Relaxed structures from a DFT study of a vacancy of O in Sc2O3 (Ia-3)

They can include metastable forms and reference structures, such as a clean host or a free molecule. Learned potentials proposed many of the starting structures, and made any amorphous part.

A periodic cell (O95Sc64), relaxed in HSE06:
159
Lattice="9.8337 0 -9.8337 -9.8337 -9.8337 0 -9.8337 0 -9.8337" pbc="T T T"
O -1.393 -1.299 -18.728
O -3.973 -3.532 -18.373
O -6.208 -5.852 -18.284
Sc -2.813 -4.915 -17.212
Sc -2.112 -0.003 -17.213
Sc -9.836 -7.378 -16.858
Sc -4.914 -2.456 -16.857
O -8.544 -8.894 -16.139
O -6.208 -3.977 -16.139
O -3.626 -0.939 -16.134
O -5.861 -8.445 -16.046
O -3.977 -6.302 -16.047
O -0.942 -1.387 -16.045
O -11.224 -8.542 -15.693
O -8.447 -6.211 -15.692
O -3.528 -3.624 -15.69
Sc -7.376 -7.73 -14.752
Sc -2.458 -7.016 -14.756
Sc -9.832 -4.917 -14.75
Sc -4.916 -4.917 -14.751
Sc -2.458 -2.104 -14.75
Sc -0.001 0 -14.752
Sc -7.374 -2.814 -14.749
Sc -4.917 0 -14.748
O -13.361 -8.539 -13.808
O -3.542 -8.529 -13.83
O -6.302 -6.213 -13.809
O -1.387 -3.624 -13.81
O 1.39 -1.292 -13.81
O -8.893 -8.448 -13.457
O -10.775 -6.303 -13.457
O -0.939 -6.303 -13.46
O -5.855 -3.531 -13.458
O -3.975 -1.387 -13.456
O -6.211 -8.896 -13.363
O -3.624 -5.858 -13.361
O -8.54 -3.978 -13.362
O 1.291 -3.977 -13.365
O -1.291 -0.94 -13.362
Sc -4.916 -7.382 -12.647
Sc 0.003 -2.459 -12.646
Sc -2.778 -9.809 -12.329
Sc -11.938 -4.908 -12.29
Sc -7.02 -4.919 -12.293
Sc -2.104 -4.917 -12.292
Sc -2.811 0 -12.291
Sc 2.109 0 -12.292
Sc 4.9 -2.462 -11.96
Sc -9.834 -7.376 -11.939
Sc 0.004 -7.371 -11.941
Sc -4.917 -2.459 -11.938
O -11.124 -8.894 -11.221
O -1.284 -8.881 -11.233
O -8.539 -5.86 -11.222
O 1.293 -5.856 -11.222
O -3.623 -3.976 -11.222
O -6.208 -0.942 -11.221
O 3.653 -0.938 -11.215
O -3.971 -8.491 -11.128
O -13.81 -8.447 -11.125
O -5.851 -6.312 -11.124
O -10.766 -3.538 -11.123
O -0.938 -3.528 -11.126
O -8.892 -1.389 -11.128
O 0.953 -1.389 -11.126
O -8.443 -8.543 -10.775
O -11.224 -6.209 -10.776
O -1.39 -6.209 -10.773
O -6.304 -3.627 -10.775
O 3.52 -3.629 -10.781
O -3.529 -1.292 -10.773
Sc -4.939 -9.815 -9.816
Sc -12.292 -7.729 -9.834
Sc -2.461 -7.739 -9.836
Sc -7.378 -7.019 -9.833
Sc 2.46 -7.021 -9.835
Sc -9.834 -4.918 -9.833
Sc -4.915 -4.918 -9.834
Sc -0.001 -4.918 -9.834
Sc 4.916 -4.907 -9.835
Sc -12.283 -2.809 -9.832
Sc -2.458 -2.812 -9.834
Sc -7.376 -2.105 -9.835
Sc 2.464 -2.108 -9.831
Sc -4.917 0 -9.834
Sc 0.003 -0.001 -9.833
O -16.138 -8.54 -8.895
O -6.317 -8.537 -8.883
O -13.365 -6.206 -8.9
O -3.529 -6.211 -8.895
O -8.445 -3.625 -8.894
O 1.389 -3.625 -8.893
O -1.386 -1.292 -8.896
O -0.946 -8.451 -8.546
O -10.773 -8.447 -8.542
O -8.893 -6.305 -8.541
O 0.941 -6.307 -8.542
O -3.975 -3.529 -8.542
O -5.858 -1.387 -8.542
O 3.968 -1.386 -8.534
O -8.545 -0.939 -8.451
O -13.458 -8.892 -8.445
O -3.634 -8.883 -8.438
O -6.209 -5.854 -8.448
O -11.121 -3.981 -8.442
O -1.292 -3.977 -8.447
O 1.291 -0.941 -8.445
Sc -14.751 -7.373 -7.732
Sc -4.919 -7.369 -7.722
Sc -9.834 -2.46 -7.73
Sc 0.001 -2.459 -7.73
Sc -7.73 -4.917 -7.377
Sc -2.811 -4.917 -7.377
Sc 2.105 -4.917 -7.375
Sc -7.024 0.001 -7.378
Sc -2.104 0 -7.375
Sc 2.808 -0.002 -7.368
Sc -9.834 -7.375 -7.022
Sc -4.917 -2.458 -7.022
O -8.541 -8.892 -6.305
O -11.126 -5.857 -6.306
O -1.292 -5.858 -6.305
O -6.209 -3.976 -6.311
O -3.624 -0.941 -6.301
O -5.857 -8.446 -6.205
O -3.975 -6.304 -6.207
O -8.894 -3.529 -6.211
O 0.941 -3.53 -6.209
O -0.941 -1.389 -6.214
O -11.22 -8.541 -5.858
O -8.446 -6.208 -5.858
O -3.529 -3.624 -5.857
O -6.306 -1.292 -5.859
O 3.531 -1.292 -5.853
Sc -14.752 -9.833 -4.918
Sc -7.374 -7.728 -4.916
Sc -2.456 -7.02 -4.915
Sc -9.835 -4.916 -4.918
Sc -4.918 -4.917 -4.92
Sc -7.379 -2.812 -4.924
Sc -2.457 -2.106 -4.916
Sc 0.006 -0.002 -4.923
O -6.303 -6.21 -3.978
O -1.386 -3.625 -3.977
O 1.392 -1.293 -3.977
O -8.891 -8.446 -3.627
O -5.864 -3.532 -3.639
O -3.968 -1.377 -3.608
O -6.207 -8.892 -3.526
O -3.626 -5.85 -3.523
O -1.28 -0.94 -3.546
Sc -4.915 -7.374 -2.811
Sc -0.003 -2.457 -2.81
Sc -7.025 -4.92 -2.462
Sc 2.106 0 -2.459
O -3.621 -3.925 -1.386
O -5.854 -6.301 -1.294
O -8.445 -8.542 -0.941
Sc -0.008 -0.005 -0.011
